According to r2SCANh, VAl35As18P18 (Pm) has a calculated energy band gap of 1.93 eV.
At the HSE06 hybrid DFT level, BaCu2Se3 (P2_1/m, #11) shows a calculated energy band gap of 0.00 eV.
At the HSE06 hybrid DFT level, InGa3O6 (Cm, #8) shows a calculated energy band gap of 3.72 eV. When (In0.25Ga0.75)2O3 (alloy) is measured, the band gap is 4.55 eV (film).
At the r2SCAN+U level, BaNi4O8 (P-1, #2) shows a calculated energy band gap of 0.34 eV.